First-principles data

bare buckled-dimer Si(100)-p(2×2) + F (8.5 nm⁻²), recoil ejection of SiF2 from the surface, kick along the outward normal to the group SiF2 as a whole, which has 2 Si-Si bonds to the surface and whose Si lies 1.49 Å below the highest atom, 1.18 nm² cell at 0 K, one trajectory after a recoil of 5.12 eV by r2SCAN molecular dynamics (remark: may be off, as the trajectory didn't conserve energy well) → PE gain (t = 14.58 fs) 0.83 eV, PE gain (t = 29.42 fs) 1.98 eV, PE gain (t = 50.17 fs) 3.35 eV, PE gain (t = 262.66 fs) 4.01 eV, PE gain (t = 377.07 fs) 4.05 eV, PE gain (t = 465.34 fs) 3.99 eV
rearranged form of amorphous SiO2 with F, one impact of a neutral 5 eV F atom, incident along the normal, aimed at a point 0.1 Å from the highest Si atom, on a line that passes 0.89 Å from F 0.8 Å above the top and 0.10 Å from Si 0.4 Å below the top, slab at 0 K, depths below the host's highest atom, negative above it by r2SCAN molecular dynamics (remark: one trajectory, not a mean; a learned potential made the glass) → PE gain (t = 71.3 fs) 3.59 eV, PE gain (t = 106.9 fs) 2.12 eV, PE gain (t = 145.9 fs) 2.23 eV, PE gain (t = 184.9 fs) 2.11 eV, PE gain (t = 223.9 fs) 1.64 eV
fluorinated monoclinic HfO2(-111) with 18.3 × 10¹⁴ F atoms/cm², one impact of a neutral 25 eV Ar atom, incident along the normal, on a line that passes 1.14 Å from F 1.0 Å above the top and 1.30 Å from Hf 0.5 Å below the top, slab at 0 K, depths below the host's highest atom, negative above it by r2SCAN molecular dynamics (remark: one trajectory, not a mean) → PE gain (t = 37.3 fs) 12.70 eV, PE gain (t = 56.1 fs) 13.11 eV, PE gain (t = 98.1 fs) 13.64 eV, PE gain (t = 116.1 fs) 11.52 eV, PE gain (t = 134.1 fs) 11.21 eV, PE gain (t = 170.1 fs) 9.59 eV
Si0.5Ge0.5(100)-(2×1), with one H on each dimer atom, then modified (H replaced by F: 4.9 per nm²), recoil ejection of SiF3 from the surface, kick along the outward normal to the group SiF3 as a whole, which has 1 Si-Ge bond to the surface and whose Si lies 0.89 Å below the highest atom, 1.22 nm² cell at 0 K, one trajectory after a recoil of 4.057 eV by r2SCAN molecular dynamics → PE gain (t = 17.8 fs) 0.60 eV, PE gain (t = 37.3 fs) 1.42 eV, PE gain (t = 59.8 fs) 2.12 eV, PE gain (t = 91.3 fs) 2.82 eV, PE gain (t = 133.3 fs) 3.32 eV